With HSE06 on r2SCAN geometries, we obtain for an O atom (bonded to 2 In and 2 Zn; 3.19 Å from the defect) at interstitial H (charge +1; as a hydroxyl; nearest metals In at 2.3 Å, Zn at 2.5 Å, In at 2.6 Å, In at 2.6 Å and In at 2.9 Å) in a-In-Zn-O (cation ratio In:Zn = 1:1) (remark: such values missed their lab check; a learned potential made the glass) a C_Q(¹⁷O) of 1.20 MHz.
Calculations on the gas-phase oxidative addition of Si2H6 to Ru(CH2CHCHCH2)(CO)2 to form Ru(CH2CHCHCH2)(SiH3)2(CO)2 with ωB97X-D3(BJ) (remark: the bond is only partly broken in the product) yield a S(products) − S(reactants) at 298 K and 1 bar of -192.0 J/(mol K) and a zero-point energy correction to the reaction enthalpy of 14.8 kJ/mol.
With GGA-PBEsol, we obtain for polar orthorhombic (Pca21) ZrO2 with Sc on 12.5% of the cation sites and Ta on 12.5% of the cation sites (stress-free, one quasi-random Zr24Sc4Ta4O64 cell, single domain, axis 1 the long one and 3 along the polarization as counted from fluorite) (remark: not checked against measurements) an e33 of -1.54 C/m2, an e31 of -1.92 C/m2, an e32 of -1.81 C/m2, an e15 of -0.34 C/m2 and an e24 of 0.75 C/m2.
With HSE06 on r2SCAN geometries, we obtain for an In atom (bonded to 6 O; 3.55 Å from the defect) at an O vacancy holding one H (charge +1; as H on metal; the missing O was bonded to 2 In and 1 Ga; nearest metals In at 1.8 Å, In at 2.0 Å, Ga at 2.8 Å, In at 3.6 Å and Ga at 3.7 Å) in a-In-Ga-O (cation ratio In:Ga = 1:1) (remark: such values missed their lab check, which had only other elements; a learned potential made the glass; includes a lasting rearrangement of the glass) a ¹¹⁵In C_Q of -138 MHz.